Calculated properties

According to DFT (r2SCAN), chlorine on the tellurium site (Cl_Te) in tetragonal ordered HgS₀.₅Te₀.₅ [P4̄m2] (1-in-8 replacement) has an energy of substitution of -0.49 eV.

According to HISS, cubic Hf₄Ni₇PdSn₄ [P4̄3m] has a computed energy gap of 0.00 eV.